Computed values

crystal & method & remark & result \\
\hline
amorphous Se-Ge-Sb (35 at.% Ge and 14 at.% Sb, balance Se) & r2SCAN+rVV10 & a learned potential made the glass & harmonic heat capacity at 500 K 0.296 J g⁻¹ K⁻¹; harmonic heat capacity at 600 K 0.298 J g⁻¹ K⁻¹ \\
amorphous La89Al11 oxide & r2SCAN+rVV10 & a learned potential made the glass & harmonic heat capacity at 100 K 0.180 J g⁻¹ K⁻¹; harmonic heat capacity at 150 K 0.250 J g⁻¹ K⁻¹; harmonic heat capacity at 200 K 0.296 J g⁻¹ K⁻¹; harmonic heat capacity at 250 K 0.327 J g⁻¹ K⁻¹; harmonic heat capacity at 300 K 0.348 J g⁻¹ K⁻¹; harmonic heat capacity at 400 K 0.373 J g⁻¹ K⁻¹ \\
amorphous Si75Y25 oxide & r2SCAN+rVV10 & a learned potential made the glass & harmonic heat capacity at 500 K 0.792 J g⁻¹ K⁻¹; harmonic heat capacity at 600 K 0.838 J g⁻¹ K⁻¹ \\
amorphous Hf67Mg33 oxynitride with 13% N & r2SCAN+rVV10 & a learned potential made the glass & harmonic heat capacity at 500 K 0.376 J g⁻¹ K⁻¹; harmonic heat capacity at 600 K 0.388 J g⁻¹ K⁻¹ \\
amorphous Zn60Sn40 oxide & r2SCAN+rVV10 & a learned potential made the glass & harmonic heat capacity at 100 K 0.195 J g⁻¹ K⁻¹; harmonic heat capacity at 150 K 0.281 J g⁻¹ K⁻¹; harmonic heat capacity at 200 K 0.347 J g⁻¹ K⁻¹; harmonic heat capacity at 250 K 0.395 J g⁻¹ K⁻¹; harmonic heat capacity at 300 K 0.429 J g⁻¹ K⁻¹; harmonic heat capacity at 400 K 0.473 J g⁻¹ K⁻¹ \\
amorphous B-Li-Si-O (cation ratio B:Li:Si = 60:25:15) & r2SCAN+rVV10 & a learned potential made the glass & harmonic heat capacity at 500 K 1.28 J g⁻¹ K⁻¹; harmonic heat capacity at 600 K 1.38 J g⁻¹ K⁻¹ \\
amorphous Al-Si-O (cation ratio Al:Si = 92:8) & r2SCAN+rVV10 & a learned potential made the glass & harmonic heat capacity at 500 K 1.01 J g⁻¹ K⁻¹; harmonic heat capacity at 600 K 1.07 J g⁻¹ K⁻¹ \\
amorphous Zr-Ti-Hf-Mg-O (cation ratio Zr:Ti:Hf:Mg = 47:31:11:11) & r2SCAN+rVV10 & a learned potential made the glass & harmonic heat capacity at 100 K 0.180 J g⁻¹ K⁻¹; harmonic heat capacity at 150 K 0.290 J g⁻¹ K⁻¹; harmonic heat capacity at 200 K 0.377 J g⁻¹ K⁻¹; harmonic heat capacity at 250 K 0.441 J g⁻¹ K⁻¹; harmonic heat capacity at 300 K 0.488 J g⁻¹ K⁻¹; harmonic heat capacity at 400 K 0.548 J g⁻¹ K⁻¹ \\
amorphous Hf$_{21.8}$Mg$_{11.3}$Al$_{10.5}$O$_{28.2}$N$_{28.2}$ & r2SCAN+rVV10 & a learned potential made the glass & harmonic heat capacity at 100 K 0.132 J g⁻¹ K⁻¹; harmonic heat capacity at 150 K 0.203 J g⁻¹ K⁻¹; harmonic heat capacity at 200 K 0.263 J g⁻¹ K⁻¹; harmonic heat capacity at 250 K 0.308 J g⁻¹ K⁻¹; harmonic heat capacity at 300 K 0.343 J g⁻¹ K⁻¹; harmonic heat capacity at 400 K 0.387 J g⁻¹ K⁻¹ \\
an amorphous solid of 100.0% C by atoms, at 2.8 g/cm³ & r2SCAN+rVV10 & a learned potential made the glass & harmonic heat capacity at 500 K 1.24 J g⁻¹ K⁻¹; harmonic heat capacity at 600 K 1.42 J g⁻¹ K⁻¹ \\
amorphous Zr-Ti-Ba-O (cation ratio Zr:Ti:Ba = 50:40:10) & r2SCAN+rVV10 & a learned potential made the glass & harmonic heat capacity at 100 K 0.195 J g⁻¹ K⁻¹; harmonic heat capacity at 150 K 0.304 J g⁻¹ K⁻¹; harmonic heat capacity at 200 K 0.389 J g⁻¹ K⁻¹; harmonic heat capacity at 250 K 0.453 J g⁻¹ K⁻¹; harmonic heat capacity at 300 K 0.499 J g⁻¹ K⁻¹; harmonic heat capacity at 400 K 0.558 J g⁻¹ K⁻¹ \\
amorphous Se-Sb-As-Te (31 at.% Sb, 12 at.% As and 5 at.% Te, balance Se) & r2SCAN+rVV10 & a learned potential made the glass & harmonic heat capacity at 500 K 0.261 J g⁻¹ K⁻¹; harmonic heat capacity at 600 K 0.262 J g⁻¹ K⁻¹ \\